We ran GW (G0W0 from PBE) on orthorhombic ordered Ba0.5Ca0.5TiO3 (Pmm2) and found that its calculated band gap is 3.78 eV.
When orthorhombic ordered Ge0.75Si0.25O2 (Cmmm) ((001) biaxial strain, ε = +1.5%) is calculated with PET-OMAD-S (machine-learned potential), the volume is 9.2 Å³/atom.